DFT results

AuSe2 (P-3m1, No. 164); r2SCAN+rVV10; calculated energy gap 0.00 eV
AgRbTe (P4/nmm, No. 129); r2SCAN+rVV10 (remark: or more); hole effective mass in the heaviest direction 50 m_0
ScFeRh2 (Fm-3m); r2SCAN meta-GGA; formation enthalpy -0.61 eV atom⁻¹
Ni2Po2Cl (R-3m, No. 166); r2SCAN, from the Fermi surface; average Drude plasma frequency 3.51 eV
Pd2YLa2 (P4/mbm, No. 127); a learned potential, which relaxed it where DFT didn't; volume of the structure optimised with an ML potential alone 25.94 Å³/atom; formation energy (MLIP relaxation, no DFT) -0.674 eV atom⁻¹; ΔE_hull from MLFF-only structural relaxation 41 meV atom⁻¹
tetragonal zircon VBiO4; r2SCAN meta-GGA; electron band mass 1.42 m_0
Rh2PtSrO6 (C2/c, No. 15); r2SCAN meta-GGA; isotopically pure average lattice thermal conductivity at 300 K (r2SCAN, BTE) 16.77 W m-1 K-1; four-phonon contribution to the total scattering rate of heat-carrying phonons at 300 K (BTE, r2SCAN) 7 %
MnAs2 (I212121, No. 24); r2SCAN+rVV10; formation enthalpy -0.14 eV atom⁻¹
VSbO4 (I41/a, No. 88); r2SCAN meta-GGA; ion-clamped dielectric constant 8.82; frequency of the lowest-lying optic mode at the zone centre -139 1/cm; highest zone-centre phonon wavenumber with the longitudinal-optical (LO) correction 846 1/cm
InMgSr (Pnma, No. 62); r2SCAN, from the optical spectrum; free-carrier plasma energy 2.98 eV
CsTl3(TeO3)2 (P21); G0W0 with spin-orbit coupling; calculated energy gap 4.16 eV
VAlSr2O6 (Fm-3m, No. 225), temperature: 600; Boltzmann equation in r2SCAN; average κL (r2SCAN, 600 K) 4.7 W m-1 K-1; lowest principal lattice thermal conductivity at 600 K from the phonon Boltzmann equation with r2SCAN force constants 4.67 W m-1 K-1; ratio of largest to smallest principal lattice thermal conductivity at 600 K from the phonon Boltzmann equation at the r²SCAN level 1.00; ⟨Γ/ω⟩ (phonon BTE, r2SCAN, 600 K) 6.0 %; off-diagonal fraction κOD/κL at 600 K (BTE, r2SCAN) 22 %